DFT results

AlH2(EtCp) adsorbed on Al/Ru-terminated RuAl(110)
functional: detailed balance with unit sticking on optB88-vdW//rev-vdW-DF2
remark: the same calculation in rev-vdW-DF2 missed its lab check on binding energies; an adsorbate's ring lies on the surface, and has nearly left its metal
log10 of the desorption rate constant in s⁻¹ (200 °C): -24.9
log10 of the desorption rate constant in s⁻¹ (300 °C): -17.1
log10 of the desorption rate constant in s⁻¹ (400 °C): -11.7

adsorbed SiF<sub>3</sub>N(CH<sub>3</sub>)<sub>2</sub> on ZrSi<sub>2</sub>(021) (axes c < a < b) with Si termination
functional: detailed balance with unit sticking on optB88-vdW//rev-vdW-DF2
remark: the same calculation in rev-vdW-DF2 missed its lab check on binding energies
log10 of the desorption rate constant in s⁻¹ (200 °C): 10.8
log10 of the desorption rate constant in s⁻¹ (300 °C): 11.7
log10 of the desorption rate constant in s⁻¹ (400 °C): 12.4

cyclo-C(CH<sub>2</sub>)CHCHCHCH adsorbed on Rh(100)
functional: detailed balance with unit sticking on optB88-vdW//rev-vdW-DF2
remark: the same calculation in rev-vdW-DF2 missed its lab check on binding energies
log10 of the desorption rate constant in s⁻¹ (200 °C): -22.8
log10 of the desorption rate constant in s⁻¹ (300 °C): -15.6
log10 of the desorption rate constant in s⁻¹ (400 °C): -10.6

AlBr2I adsorbed on Al-terminated D023-ZrAl3(110)
functional: detailed balance with unit sticking on rev-vdW-DF2
remark: this method missed its lab check on binding energies
log10 of the desorption rate constant in s⁻¹ (200 °C): -8.4
log10 of the desorption rate constant in s⁻¹ (300 °C): -4.0
log10 of the desorption rate constant in s⁻¹ (400 °C): -0.9

CH<sub>3</sub>NH<sub>2</sub> on the Al-terminated (10-11) surface of Ni<sub>2</sub>Al<sub>3</sub>
functional: detailed balance with unit sticking on optB88-vdW//rev-vdW-DF2
remark: the same calculation in rev-vdW-DF2 missed its lab check on binding energies
log10 of the desorption rate constant in s⁻¹ (200 °C): 3.4
log10 of the desorption rate constant in s⁻¹ (300 °C): 5.6
log10 of the desorption rate constant in s⁻¹ (400 °C): 7.1

SiBr2 adsorbed on Si-terminated HfSi(210) (axes b < c < a)
functional: detailed balance with unit sticking on rev-vdW-DF2
remark: this method missed its lab check on binding energies; some starts fell apart, so it may be short-lived
log10 of the desorption rate constant in s⁻¹ (200 °C): -13.1
log10 of the desorption rate constant in s⁻¹ (300 °C): -7.9
log10 of the desorption rate constant in s⁻¹ (400 °C): -4.3

MoO<sub>2</sub>Br<sub>2</sub> adsorbed on the (110) facet of tetragonal-phase MoSi<sub>2</sub> terminated by molybdenum and silicon
functional: detailed balance with unit sticking on optB88-vdW//rev-vdW-DF2
remark: the same calculation in rev-vdW-DF2 missed its lab check on binding energies
log10 of the desorption rate constant in s⁻¹ (200 °C): -23.0
log10 of the desorption rate constant in s⁻¹ (300 °C): -15.8
log10 of the desorption rate constant in s⁻¹ (400 °C): -10.8

AlH2I adsorbed on Al/Cu-terminated θ-CuAl2(101)
functional: detailed balance with unit sticking on rev-vdW-DF2
remark: this method missed its lab check on binding energies
log10 of the desorption rate constant in s⁻¹ (200 °C): 0.8
log10 of the desorption rate constant in s⁻¹ (300 °C): 3.6
log10 of the desorption rate constant in s⁻¹ (400 °C): 5.6

PtF<sub>4</sub>/Pt(111) adsorption system
functional: detailed balance with unit sticking on RPBE//rev-vdW-DF2
remark: the same calculation in rev-vdW-DF2 missed its lab check on binding energies
log10 of the desorption rate constant in s⁻¹ (200 °C): 1.7
log10 of the desorption rate constant in s⁻¹ (300 °C): 4.3
log10 of the desorption rate constant in s⁻¹ (400 °C): 6.1

F* on Co/Si-terminated CoSi<sub>2</sub>(110)
functional: detailed balance with unit sticking on r²SCAN+rVV10//rev-vdW-DF2
remark: the same calculation in rev-vdW-DF2 missed its lab check on binding energies
log10 of the desorption rate constant in s⁻¹ (200 °C): -38.0
log10 of the desorption rate constant in s⁻¹ (300 °C): -28.8
log10 of the desorption rate constant in s⁻¹ (400 °C): -22.4

CH<sub>2</sub>CHCHCCH<sub>2</sub> adsorbed on η2-CuAl(001) terminated by Al and Cu (axes b < c < a)
functional: detailed balance with unit sticking on rev-vdW-DF2
remark: this method missed its lab check on binding energies
log10 of the desorption rate constant in s⁻¹ (200 °C): -7.5
log10 of the desorption rate constant in s⁻¹ (300 °C): -2.8
log10 of the desorption rate constant in s⁻¹ (400 °C): 0.4

Al(N(CH3)2)2(Me-amd) adsorbed on Al/Ir-terminated IrAl(110), Me-amd: N,N'-dimethylacetamidinate
functional: detailed balance with unit sticking on optB88-vdW//rev-vdW-DF2
remark: the same calculation in rev-vdW-DF2 missed its lab check on binding energies
log10 of the desorption rate constant in s⁻¹ (300 °C): -2.4
log10 of the desorption rate constant in s⁻¹ (400 °C): 1.4

Ir(MeCp)(chd) adsorbed on Ir(100), chd: 1,3-cyclohexadiene
functional: detailed balance with unit sticking on optB88-vdW//rev-vdW-DF2
remark: the same calculation in rev-vdW-DF2 missed its lab check on binding energies; an adsorbate's ring lies on the surface, and has nearly left its metal
log10 of the desorption rate constant in s⁻¹ (200 °C): -28.2
log10 of the desorption rate constant in s⁻¹ (300 °C): -19.9
log10 of the desorption rate constant in s⁻¹ (400 °C): -14.1

Hdmap adsorbed on Al-terminated NiAl(100), Hdmap: 1-dimethylamino-2-propanol
functional: detailed balance with unit sticking on r²SCAN+rVV10//rev-vdW-DF2
remark: the same calculation in rev-vdW-DF2 missed its lab check on binding energies
log10 of the desorption rate constant in s⁻¹ (200 °C): 0.3
log10 of the desorption rate constant in s⁻¹ (300 °C): 3.5
log10 of the desorption rate constant in s⁻¹ (400 °C): 5.7

Al(N,N'-dimethylacetamidinate)I2 fragment on Al/Co-terminated CoAl(110), Me-amd: N,N'-dimethylacetamidinate
functional: detailed balance with unit sticking on RPBE//rev-vdW-DF2
remark: the same calculation in rev-vdW-DF2 missed its lab check on binding energies; an adsorbate has partly split
log10 of the desorption rate constant in s⁻¹ (200 °C): 0.4